[hybrid DFT (HSE06)] SnGaNaP2 (space group P6_3mc): computed VBM–CBM gap = 1.18 eV
[HSE06+D3] NbHfN3 (space group R-3): computed VBM–CBM gap = 2.62 eV
[hybrid DFT (HSE06)] Zn7HgCs28P14 (space group R-3): computed VBM–CBM gap = 1.51 eV
[G0W0 with spin-orbit coupling] scheelite-type strontium molybdate(VI): computed VBM–CBM gap = 6.22 eV
[HSE06+D3] cadmium dichloride (space group P-3m1): computed VBM–CBM gap = 4.99 eV; vs observed: CdCl2 (phase not stated): band gap 6.7 eV (35 K, approximate, onset of interband transition above exciton peak, reflectance)
[r²SCAN+rVV10] SrSn4Te5 (space group I4): computed VBM–CBM gap = 0.79 eV
[hybrid DFT (HSE06)] ZnCdSb3As (space group P4_1): computed VBM–CBM gap = 0.98 eV
[hybrid DFT (HSE06)] NdAsSe (space group Imm2) (remark: 4f levels left out): computed VBM–CBM gap = 0.41 eV
[hybrid DFT (HSE06)] Ga2SiO5 (space group P-1): computed VBM–CBM gap = 5.62 eV
[hybrid DFT (HSE06)] Tc2HgO8 (space group P-3): computed VBM–CBM gap = 3.60 eV
[hybrid DFT (HSE06)] ZnCsP (space group I4/mmm): computed VBM–CBM gap = 1.57 eV
[r²SCANh] Lu2GeO5 (space group Pnnm): computed VBM–CBM gap = 5.00 eV